First-principles data

SiO₂(101) surface (α-cristobalite) bearing 4.9 OH/nm² as single silanols, reaction O-SiH3* + H2O + H2O → O-SiH2(OH)* + H2 + H2O (co-reactant's ligand exchange; following O-H* + SiH3(NiPr2) → O-SiH3* + HNiPr2; the grafted Si is bonded to one O of the surface), lateral cell area of 1.63 nm² by HSE06-D3(BJ)//r2SCAN+rVV10 (remark: not checked against measurements) => co-adsorption energy of the two molecules in the initial state, with negative values meaning binding -1.36 eV, reaction energy after desorption of the gaseous product, relative to the separated reactants -0.94 eV, E(separated products, best site found) − E(separated reactants) -1.27 eV, E_rxn with the gaseous product still adsorbed, relative to the separated reactants -1.68 eV, desorption energy E_des of both volatile products 0.73 eV